Calculated properties

LAK on r²SCAN geometries predicts that an O atom (bonded to 2 In and 2 Zn; 3.70 Å from the defect) at an O vacancy (charge 0; the missing O was bonded to 1 In, 1 Ga and 1 Zn; nearest metals Ga at 1.6 Å, In at 2.4 Å, Zn at 2.5 Å, Zn at 2.8 Å and In at 3.0 Å) in a-InGaZnO₄ cooled at a rate of 270 × 10¹² K/s (remark: such values missed their lab check; a learned potential made the glass; it may ionize in a larger cell) has a ¹⁷O quadrupolar coupling constant C_Q of 2.32 MHz.